TM run on wurtzite-stannite Cu2CdGeS4 (Pmn2_1), Bi substitutional on Ge, 1 in 4 (remark: doubtful: it includes the strain energy of another functional's geometry) finished: substitution energy = 1.53 eV
WC run on BN (F-43m), As substituting for B, 1 in 27 (remark: doubtful: it includes the strain energy of another functional's geometry) finished: substitution energy = 12.90 eV
rev-vdW-DF2 run on Mo2 S5 Se1 Ta1 (Cm) finished: density of states within about 0.4 eV of the Fermi level = 0.342 states/eV per atom, energy of mixing from TaMo2Se6 and TaMo2S6 in the Cm structure = -2.392 meV/atom
vdW-DF-cx run on Cr1 W3 (Fm-3m), (110) surface plane, 8.7 Å film (remark: doubtful) finished: density of states within about 0.2 eV of the Fermi level = 0.950 states/eV per atom
DFT-r2SCAN run on N6 Sc1 Y2 Zr3 (C2/m), (010) surface plane, 9.8 Å film finished: mean distance to the nearest neighbour = 2.209 Å, distance between the film's outermost nuclei = 8.492 Å, shortest distance between two atoms = 2.123 Å
r2SCAN+SOC run on La4SbSe3 (I4/mmm), Pb substituting for Sb, 1 in 5 finished: density of states within about 0.4 eV of the Fermi level = 0.544 states/eV per atom
DFT-HSE06 run on In5Al2N2P5 (Imm2), neutral H interstitial, 28-atom cell, from the pure elements (remark: doubtful: it includes the strain energy of another functional's geometry) finished: defect formation energy = 1.76 eV
HSE12s run on Ta1 Ti1 W1 (P3m1) finished: density of states within about 0.2 eV of the Fermi level = 0.728 states/eV per atom, mean Fermi velocity = 4.114 10⁵ m/s
DFT-r2SCAN run on Sc2HfZn6 (P6/mmm) finished: lattice constant a = 7.457 Å, lattice constant c = 3.147 Å, density = 7.240 g/cm³, mean distance to the nearest neighbour = 2.634 Å, shortest distance between two atoms = 2.480 Å
DFT-HSE06 run on Ge4 Mo1 Ti1 (C2/m), neutral vacant Ge site (next to 5 Ge, 3 Mo and 2 Ti), 36-atom cell, from the pure elements (remark: doubtful: it includes the strain energy of another functional's geometry) finished: defect formation energy = 2.22 eV
DFT-PBEsol run on Ag1 Al7 (Fm-3m), Zn substitutional on Al (next to 2 Ag and 10 Al), 1 in 28 finished: substitution energy = 0.12 eV
DFT-PBEsol run on Rh2Co (P-3m1) (remark: without LO-TO splitting) finished: top optical phonon = 281 cm-1
r2SCAN+SOC run on Al1 As3 Ga5 N3 (P31m), (10-10) surface plane, 5.3 Å film finished: calculated band gap = 1.05 eV
DFT-r2SCAN run on CdI2-type HfS2, Cr substitutional on Hf, 1 in 9 (remark: doubtful: the moment doesn't fit the electron count, so bands are partly filled on this k-mesh) finished: net spin moment of the cell = 2.889 μB, largest spin moment on one atom = 2.958 μB
DFT-PBEsol run on Rh3 Ta4 (P6/mmm), neutral Ta antisite on the Rh site, 28-atom cell finished: density of states within about 0.4 eV of the Fermi level = 0.820 states/eV per atom
DFT-r2SCAN run on stannite-type Cu2CdSiTe4, Zn substitutional on Cu, 1 in 8 finished: lattice constant a = 6.224 Å, lattice constant c = 11.79 Å, mean distance from the doped site to its 4 nearest neighbours = 2.665 Å, change in volume per atom = 1.777 %